Within r2SCAN, a single iron impurity atom in rock-salt NbC is found to have a Nb-site substitutional solution enthalpy of Fe of 1.71 eV, a heat of solution of iron on the niobium sublattice at the solubility limit of 1.71 eV, a ΔV per Fe-for-Nb substitution of -2.0 Å^3 and a binding energy between a vacancy and substitutional iron on the niobium site of 0.30 eV.